First-principles data

According to DFT-r2SCAN, an O atom (bonded to 1 In, 1 Ga and 1 Zn; 2.98 Å from the defect) at an O vacancy holding one H (charge -1; as H on metal; the missing O was bonded to 1 In, 1 Ga and 1 Zn; nearest metals Ga at 1.5 Å, In at 1.8 Å, Zn at 2.3 Å, In at 3.4 Å and Ga at 3.6 Å) in a-In–Ga–Zn–O with cation ratio In:Ga:Zn = 1:4:1 (remark: not checked against measurements; a learned potential made the glass; metals trap two of the electrons, and in HSE06 such forms are almost never as stable as charge +1; without the cell's charged background, about 0.2 eV higher per unit of positive charge; with the core hole its sign may differ) has an initial-state O 1s binding-energy shift (relative to its element's mean in the defect-free film) of -0.34 eV and an initial-state O 1s binding-energy shift (relative to the same atom without the defect) of -0.12 eV.
At the HSE06 on r²SCAN geometries level, Al-site-doped AlAs (F-43m) with 6.8×10²⁰ Zn atoms per cm³ (3.12% of that sublattice) (periodic dopants in charge state q = 0, undoped lattice parameters from r2SCAN, w/o SOC) (remark: not checked against measurements) shows a Fermi level below the valence band edge of 0.141 eV and a Fermi level below the conduction band edge of 2.164 eV.